Computed values

DFT (r2SCAN) run on Ti4Ni15Ga [P4/mmm] finished: net magnetic moment = 0.01 μB/atom
r²SCAN+rVV10 run on Mn(C4H4N2)2(SeCN)2 [C2/m] finished: mean electron effective mass = 4.00 m_e
hybrid DFT (HSE06) run on Bi2FeO6Sr [R3] finished: calculated least direct gap = 1.20 eV
DFT (r2SCAN) run on Ba5Ga2In [I4/mcm] finished: mean Bader basin volume (Ba) = 37.1 Å³, mean Bader basin volume (In) = 69.5 Å³, mean Bader basin volume (Ga) = 42.5 Å³
DFT (r2SCAN) run on Fe3Sb12Zn [R-3] finished: states at Fermi level with spin-orbit coupling = 0.37 per eV per atom
r²SCAN+rVV10 run on BiK2S4Sb [P2/m] finished: mean electron effective mass = 0.29 m_e
r²SCAN+rVV10 run on Tl2BiCuCl6 [I4mm] finished: nearest neighbours (Cu–Cl) = 2.43 Å, nearest neighbours (Bi–Cl) = 2.68 Å, nearest neighbours (Tl–Cl) = 3.42 Å
DFT (r2SCAN) run on Ag5F2S [Cm] finished: interband ε2 (0.5 eV) = 3.7, interband ε2 (0.75 eV) = 1.2, interband ε2 (1 eV) = 1.2, interband ε2 (1.25 eV) = 2.7, interband ε2 (1.5 eV) = 6.5, interband ε2 (2 eV) = 9.2